First-principles data

ordered Mo$_{0.5}$W$_{0.5}$Pt$_2$ (C2/m, No. 12) / EAM (force field) / ΔH$_{mix}$ relative to WPt$_2$ (Immm) and MoPt$_2$ (Immm): -0.122 meV per atom